Calculated properties

Ba-doped, O-deficient tetragonal ZrO2 (P42/nmc) with Ba on 3.12% of cation sites and compensating vacancies on 1.56% of O sites, epitaxially strained to the (001) plane of the polar phase at -2% biaxial strain, in its own lowest-energy orientation, single Zr31BaO63 SQS by r2SCAN+rVV10 → mean Born effective charge of Ba 2.83 e, mean Born effective charge of Zr 5.42 e, mean Born effective charge of O -2.71 e
P21/c HfO2 with 3.12% of the cations replaced by Ba, charge-balanced by O vacancies at 1.56% site concentration, epitaxially strained to the (111) plane of the polar phase at +2% biaxial strain, in its own lowest-energy orientation, single Hf31BaO63 SQS by r2SCAN+rVV10 → mean Born effective charge of Ba 2.90 e, mean Born effective charge of Hf 5.14 e, mean Born effective charge of O -2.58 e